{"formula": "gaseous AgCl(CO)⁺", "case": "doublet, cation of: carbonylchlorosilver", "xc": "ωB97X-D3(BJ)", "d(Ag–Cl) [angstrom]": 2.412, "d(Ag–C) [angstrom]": 2.133, "carbon–silver–chlorine angle [deg]": 180}
{"formula": "gaseous AgCl(N2)", "case": "name: chloro(dinitrogen)silver", "xc": "ωB97X-D3(BJ)", "d(Ag–Cl) [angstrom]": 2.268, "distance from the silver centre to a ligand nitrogen atom [angstrom]": 2.146, "chlorine–silver–nitrogen angle [deg]": 179}